Computed values

DFT (LDA) run on Ni2 S2 Se1 Sn1 [C2/m, no. 12] (remark: doubtful: it includes the strain energy of another functional's geometry) finished: mixing energy relative to SnNi2Se3 and SnNi2S3 in the P-3m1 structure = 1.580 meV/atom
DFT (LDA) run on Ni4 S5 Se1 Sn2 [Cm, no. 8] (remark: doubtful: it includes the strain energy of another functional's geometry) finished: mixing energy relative to SnNi2Se3 and SnNi2S3 in the P-3m1 structure = -0.164 meV/atom